Formula	Symmetry	System	experiment	Theory	Result
hexagonal CdZnSi	P-6m2, #187	at 8 GPa	-	rSCAN	density of states within about 0.2 eV of the Fermi level 0.295 states/eV per atom
α-Bi2Se3	-	at 6 GPa	Bi2Se3 (Bi2Te3 type, R-3m) at ambient pressure: a = 4.15, c = 28.65 Å; Bi2Se3 (trigonal, R-3m) at ambient pressure: density = 7.4 g/cm³	PBE+D3(BJ)	lattice constant a 4.022 Å; lattice constant c 27.11 Å; density 8.589 g/cm³; mean distance to the nearest neighbour 2.849 Å; shortest distance from Se to its first shell of neighbours 2.815 Å; longest distance from Se to its first shell of neighbours 2.987 Å